Crystal; Space group; Case; Theory; Remark; Result
InGaZnO4 in a low-density amorphous state at 4.75 g/cm³; -; Ga atom (bonded to 4 O at 1.81 to 1.95 Å), undefected host, quenched structure no. 1; HSE06 on r2SCAN geometries; "such values missed their lab check; a learned potential made the glass"; nuclear quadrupole coupling constant C_Q of ⁷¹Ga 25.6 MHz
gas-phase dissociative ionization e⁻ + RuEt(CO) → RuEt⁺ (rearranged) + CO + 2 e⁻; -; -; ωB97M-V//ωB97X-D3(BJ); "not checked against measurements; unsure, as CCSD(T) disagrees"; Eth (thermochemical, 0 K) 8.71 eV
aqueous conversion of [Sr(C2H4NO2)(H2O)7]⁺ (dodecahedral, singlet, ligand bound by 1 carboxyl O) to [Sr(C2H4NO2)(H2O)5]⁺ (pentagonal bipyramidal, singlet, ligand bound by 1 amine N and 1 carboxyl O); -; "balanced by liquid water; ligand, in any protonation state: glycinate"; ωB97M-V/SMD//B3LYP-D4 with no outer waters; not checked against measurements; standard Gibbs energy change (ΔG°, 25 °C) 4.1 kJ mol⁻¹
gas-phase reaction La(NEt2)3 → LaH(NEt2)2 + EtN=CHMe; -; -; r2SCAN-D4//PBE0-D3(BJ); "not checked against measurements; the saddle lies below the separated products"; one-step activation enthalpy at 298 K 93.6 kJ mol⁻¹
4H-SiC(0001), with one H on each top Si atom, after adsorbing 3.1 HF per nm²; -; 0.98 nm² slab cell; r2SCAN+rVV10; "a rebuilt layer, which a real surface needn't reach; on the hexagonally stacked one of this polytype's two terraces"; "average Bader charge on added F atoms coordinated to 1 Si -0.88 e; average F–Si bond length of added F bonded to 1 Si 1.608 angstrom"
the Σ59 (553)[1-10] symmetric tilt grain boundary in fcc Au; -; -; PBEsol + spin-orbit coupling + Landauer transport; the same calculation in r2SCAN missed its lab check; "specific resistance 0.330 fΩ m²; mean electron reflection probability 22.1 %; area-normalized Landauer conductance 0.6695 ×10¹⁵ S/m²"
the reaction BBB* → B2* + B* on Ru(10-15); -; -; RPBE//rev-vdW-DF2; not checked against measurements; ΔE of reaction with adsorbates at infinite separation 0.33 eV
Mo adatom at a close-packed Rh(100) step; -; -; r2SCAN+rVV10; "this method missed its lab check on barriers; the program warned about an electronic state; the slab's magnetism may be an artefact"; "upper-terrace surface diffusion activation energy, hop mechanism 1.324 eV; activation energy for adatom hopping along the foot of the step 0.993 eV; barrier for adatom descent by rolling over the step edge, from the upper-edge site 1.763 eV; excess energy of the hop-down transition state over the terrace-hop transition state 0.822 eV; step-edge exchange barrier for downward transport, referenced to the adatom at the upper edge 0.498 eV; step-edge (Ehrlich–Schwoebel) barrier for interlayer exchange, descent saddle minus terrace saddle -0.443 eV"
gas-phase dissociative electron attachment e⁻ + La(vinyl)Cl2 → LaCl2⁻ + C2H3; -; -; PBE0-D3(BJ)//ωB97X-D3(BJ); not checked against measurements; Eth (thermochemical, 0 K) 2.20 eV
amorphous OsAl; -; melt-quenched; DFT-PBEsol; a learned potential made the glass; "mass-to-volume ratio m/V 12.4 g cm⁻³; volume change from the Pm-3m crystal with as many atoms (uncertain by 0.5 points or more) 8.7 %"
gas-phase reaction CH3NHCN → CH2NCN + H2; -; -; ωB97M-V//PBE0-D3(BJ); not checked against measurements; enthalpy of reaction at 298 K 129.4 kJ mol⁻¹
initially clean Mo(100) after adsorption of 1.3 F atoms per nm²; -; reaction HF(g) → F(surface) + 1/2 H2(g), 0.79 nm² slab cell; RPBE//r2SCAN+rVV10; "r2SCAN+rVV10 missed its lab check; a rebuilt layer, which a real surface needn't reach; r2SCAN+rVV10's magnetism here may be an artefact"; mean energy of reaction for building up this coverage from zero -1.38 eV
bare (111) face of copper; -; "reaction RuO4 → RuO3* + O* at a full inhibitor layer of ethanol (bound by EtOH → C2H5O* + ½ H2; 4.7 per nm²), surface cell area 1.48 nm², p = 10 Pa"; transition-state theory on rev-vdW-DF2//r2SCAN+rVV10; "not checked against measurements; from a constrained structure, not a true saddle; the inhibitors move aside, over an unknown barrier; with estimated vibrations"; "Ea(from adsorbed state, 250 °C) in the Arrhenius rate law 0.17 eV; base-10 logarithm of the unimolecular rate constant from the adsorbed state in s⁻¹ at 250 °C 11.5; log10(forward TOF / s⁻¹) at 250 °C, without the back reaction 4.3"
elementary reaction SiH2I2* → SiHI2* + H* on the Si-terminated (111) surface of C54-phase TiSi2 at a preadsorbed Ti coverage of 17.6 nm⁻²; -; slab cell with a surface area of 1.36 nm²; optB88-vdW//rev-vdW-DF2; "the same calculation in rev-vdW-DF2 missed its lab check on clean surfaces' barriers; no saddle, as the path falls straight to the products; a reactant or product has no intact minimum; further bonds break past the saddle"; peak energy of the proposed reaction pathway with respect to the gaseous reactant -4.56 eV
solution-phase reaction H2O2 + Zn(OH)(OZn(OH)(H2O)2)(H2O)2 → Zn(OH)(OOH)(H2O)2 + Zn(OH)2(H2O)2 (H2O solvent); -; in pure water, 1 M undissociated molecules, continuum solvation only; DLPNO-CCSD(T)/CBS//B3LYP-D4 plus ωB97M-V/SMD solvation; checked against only a few measurements; ΔG of reaction (25 °C) 48.3 kJ mol⁻¹
diamond-cubic Ge; Fd-3m, #227; substitutional P impurity, q = +1; DFT-HSE06; -; on-site IFC of P (isotropic) 11.3 eV/Å²